DFT results

formula	space group	method	result
CrTl2Cl5	P4/mmm, #123	r2SCAN+U+rVV10	hole mass (in the ab plane) 2.4 m_e; hole mass (along c) 0.72 m_e
OsAgRbBr6	C2, #5	r2SCAN+rVV10	hole mass (along a) 1.4 m_e
C14H18N4O2	P-1	r2SCAN+rVV10	hole mass (at 6° from a) 4.1 m_e; hole mass (at 17° from b) 19 m_e
AcLaN2	R-3m, #166	r2SCAN	hole mass (in the ab plane) 0.65 m_e; hole mass (along c) 0.66 m_e